First-principles data

r²SCAN ΔSCF on r²SCAN+rVV10 geometries gives a surface Ru atom (bonded to 6 Al and 4 Ru, and to O of the adsorbate; level with the adsorbate-free surface's top heavy atom) beside intact adsorbed phenol on bare RuAl(110) (coverage 1.00 per nm²) (remark: its lab check passed, but had no case like this) a Ru 3d5/2 core-level shift with respect to the substrate line of -0.07 eV, a Ru 3d5/2 XPS shift due to initial-state effects, measured from the substrate's own peak of 0.07 eV and a final-state (screening) contribution to the Ru 3d5/2 binding energy shift from the substrate line of -0.14 eV.